HSE gives Co<sub>4</sub>Sc<sub>5</sub>Sb (P4/mmm, tetragonal) (spins alternating (110) planes) a net magnetic moment μ of 0.00 μ_B/atom.